Computed values

crystal & symmetry & system & method & calculated band gap [eV] & experimental value \\
\hline
CdNi$_{6}$Ta & P4/mmm & - & DFT-PBEsol & 0.00 & - \\
spinel titanium(IV) sulfide & - & - & DFT-HSE06 & 0.24 & TiS2 (C6 (CdI2 type), P-3m1): optical gap 0.7 eV (298 K, near-stoichiometric, slightly Ti-rich) \\
CoSc$_{4}$ & I4/m & under biaxial strain of +1% in the (100) plane, other dimensions fixed & DFT-r2SCAN & 0.00 & - \\
Bi$_{3}$O$_{4}$Cl & P4/mmm & - & DFT (LDA) & 0.69 & Bi3O4Cl (phase not stated): optical gap 2.79 eV (powder) \\
VRb$_{2}$KO$_{4}$ & I-42m & 2.5 GPa & DD-r2SCANH & 7.40 & - \\
gamma-indium(II) selenide & - & - & DFT (LDA) & 0.21 & band gap 1.26 eV (γ, single crystal, 300 K, direct) \\
ordered In$_{0.5}$Ga$_{0.5}$As$_{0.25}$Sb$_{0.75}$ & Pmm2 & +2% equibiaxial strain in (100) & DFT-PBEsol & 0.00 & - \\
B$_{2}$NP & P-4m2 & uniaxial strain ∥ [001]: +1% & DFT-PBEsol & 0.33 & - \\
barium carbodiimide & R-3m & +1% equibiaxial strain in (0001) & DFT-HSE06 & 3.95 & - \\
Al$_{3}$NP$_{2}$ & P6$_{3}$mc & - & DFT-r2SCAN & 0.59 & - \\
Sn3SeS5 & R3 & -2.25% uniaxial strain along [11-20], other dimensions held & DSH & 2.27 & - \\
AgLuFr$_{2}$Br$_{6}$ & Fm-3m & - & B3PW91 & 4.55 & - \\